Computed values

Zn at the Σ3 (112)[1-10] symmetric tilt grain boundary (coherent twin) in bcc Mo, on Mo sites, solute coverage 8.22 atoms/nm² by r2SCAN => shortest Zn-Mo distance 2.65 Å, shortest Zn-Zn distance 2.73 Å, Bader charge of the Zn solute -0.13 e, expansion normal to the boundary, relative to the clean one -0.09 Å